Calculated properties

SiCl₃–Cl bond-breaking step SiCl₄* → SiCl₃* + Cl* on Si-terminated CoSi₂(111) with 3.4 acac nm⁻² preadsorbed, 1.49 nm² cell, acac: acetylacetonate by r²SCAN+rVV10//rev-vdW-DF2 (remark: the same calculation in rev-vdW-DF2 missed its lab check on clean surfaces' barriers; the layer has a lower arrangement that the search missed; the barrier may be too high, as the path starts above the reactants' lowest state; the surface itself rearranges; counts from the reactant's rearranged layer; the top may be too high, as its layer is in a higher form than the reactant's; the barrier may be too low, as DFT didn't follow the whole path) → energy of the transition state relative to the gas-phase reactant 1.96 eV
As-on-Al substitution close to the Al₂O₃/In₀.₅Ga₀.₅As(001) interface, In₀.₅Ga₀.₅As cation-terminated, 3.2 Å into the amorphous Al2O3 from interface 1, the upper cation-terminated (001) face of In0.5Ga0.5As against Al2O3, at a site bonded to 4 O by HSE06 (remark: one site in one model; shallow levels aren't counted) → stable charge across the gap of In0.5Ga0.5As 0.00 e
InGaZnO4 (space group P2/m), Li on Zn's site next to Zn on Ga's site, Ga and Zn ordered in rows, charge +1, spin 3/2, about C1 symmetry, nucleus: Ga with 5 O at 1.87 to 2.14 Å, 1.91 Å from the atom with the most spin by DD-PBE0 on HSE06 geometries (remark: the isotropic part lacks core polarization) → isotropic ⁶⁹Ga hyperfine coupling a -27.2 MHz, axial ⁶⁹Ga hyperfine coupling b (A∥ = a + 2b) -0.37 MHz
bulk diffusion of Te in Rh by RPBE (remark: the same calculation in r2SCAN missed its lab check) → activation energy including any defect formation 2.91 eV